According to r2SCAN with spin–orbit coupling, positive charge carriers (holes) in (NH4)2SrFe(CN)6·2H2O (C2/c) (remark: The holes are so heavy that they may hop rather than move in bands, which the calculation assumes) has a highest power factor over relaxation time (300 K) of 3.0 ×10¹⁰ W/(m K² s), a highest power factor over relaxation time (600 K) of 3.3 ×10¹⁰ W/(m K² s) and a highest power factor over relaxation time (900 K) of 2.8 ×10¹⁰ W/(m K² s).